HSE06 hybrid DFT predicts that Ag on Si's site in diamond cubic Si (Fd-3m) (in its lowest form at each charge) (remark: the spin is unsure) has a relaxation volume in charge state 0 of 5.7 Å^3, a biaxial strain coefficient of the formation energy, (001) plane, tensile strain positive, charge state q = 0 of -43 meV/% and a strain derivative of the defect formation energy under uniaxial tension along [110], charge state 0 of -20 meV/%. r2SCAN meta-GGA gives aluminum-site niobium (Nb_{Al}) in alpha-aluminum(III) oxide (No. 167) (in its lowest form at each charge) (remark: not checked against measurements) a V_rel (q = +2, EF = VBM) of 9.9 Å^3, a relaxation volume for q = +2, EF at the CBM of 25.8 Å^3, a strain derivative of the defect formation energy, dE_f/dε, for biaxial tension in the (001) plane, q = +2, EF at the VBM of -88 meV/% and a rate of change of formation energy with axial tensile strain, stress applied along [100] only, charge +2, electron chemical potential at the valence band maximum of -31 meV/%. DFT (PBEsol) predicts that titanium-site zinc (Zn_{Ti}) in C54 titanium disilicide (No. 70) (remark: not checked against measurements) has a V_rel of 1.6 Å^3, a rate of change of formation energy with (001) in-plane biaxial tensile strain of 7 meV/% and a formation energy change per unit tensile strain under [100] uniaxial stress of 27 meV/%. DD-r2SCAN predicts that F on O's site next to N on O's site in cubic Y2O3 (Ia-3) (in its lowest form at each charge) (remark: not checked against measurements) has a V_rel (q = +1, EF = VBM) of 4.0 Å^3 and a relaxation volume for q = +1, EF at the CBM of 8.6 Å^3.